Computed values

DFT-HSE06 predicts that V_Si near the SiO₂/Si₀.₇₅Ge₀.₂₅(001) interface (Si₀.₇₅Ge₀.₂₅ pseudomorphic to Si) (8.9 Å into the Si0.75Ge0.25 from interface 2, at a site bonded to 1 Ge + 3 Si) (remark: one site in one model; one charge is only metastable; not converged with the cell's size; this method missed its lab check) has an ε(+1/0) − E_VBM, a-SiO₂ of 4.31 eV and a depth of the (+1/0) defect level below the conduction band edge of amorphous SiO₂ of 3.16 eV.